Computed values

HSE06-D3(BJ)//r2SCAN+rVV10 gives the etch step (*Si)3Si(OCH3) + H2O(g) → (*Si)2Si(OCH3)(OH) + *SiH (H2O breaking the Si-Si back bond) on hydrogen-terminated silicon (111) with one Si-H bond per top-layer atom (in-plane cell area of 1.15 nm²) (remark: its k-points omit Γ, so the gap may be too wide) a calculated gap of the thin slab with its surface states (before the step) of 1.84 eV, a highest occupied level of the slab (before the step, relative to vacuum) of -5.12 eV, a lowest unoccupied level of the slab (before the step, relative to vacuum) of -3.28 eV, a calculated gap of the thin slab with its surface states (at the transition state) of 1.65 eV and a calculated gap of the thin slab with its surface states (with the products adsorbed) of 1.91 eV.
r2SCAN+rVV10 gives the reaction O-AlMe(OiPr)* + NH3 → O-AlMe(NH2)* + iPrOH (co-reactant's ligand exchange; following O-H* + AlMe2(OiPr) → O-AlMe(OiPr)* + CH4; the grafted Al is bonded to one O and one OH of the surface) on SiO2(101) (α-cristobalite, 4.9 single silanols/nm²) (simulation cell of area 1.63 nm²) a calculated gap of the thin slab with its surface states (before the step) of 5.27 eV and a calculated gap of the thin slab with its surface states (at the transition state) of 5.63 eV.